{"compound": "Sn6H16O4P2", "space_group": "No. 2", "system": "+0.75% biaxial strain parallel to (100)", "method": "rVV10", "remark": "doubtful: it relaxed to a cell whose proportions differ from the given one's by over 8%", "m_e* [m0]": 0.53}
{"compound": "Fe9Co2Mn", "space_group": "No. 123", "method": "LDA", "remark": "doubtful: it includes the strain energy of another functional's geometry", "enthalpy of formation [eV per atom]": 0.2}
{"compound": "Lu3Rh2Pt", "space_group": "P4/mmm", "method": "HSE06", "remark": "without LO-TO splitting", "maximum zone-center phonon frequency (no LO-TO splitting) [cm-1]": 153}
{"compound": "GdCr2Ge2", "space_group": "I4/mmm", "method": "r2SCAN", "enthalpy of formation [eV per atom]": -0.5}